DFT results

Mg2PtZn in Fm-3m, No. 225 by rSCAN (remark: doubtful: it includes the strain energy of another functional's geometry) => formation energy per atom -0.53 eV atom⁻¹